DFT results

## tellurium disulfide (TeS2) in P-3m1
LDA results
remark: doubtful: it includes the strain energy of another functional's geometry
energy relative to the C2 phase: -62.49 meV per atom